Calculated properties

| crystal | space group | system | functional | average Zr 3d5/2 binding energy (core-hole method) [eV] | maximum Zr 3d5/2 BE difference between sites [eV] |
|---|---|---|---|---|---|
| ZrN | P6_3/mmc | element: Zr | r²SCAN, with a core hole | 179.89 | 0.60 |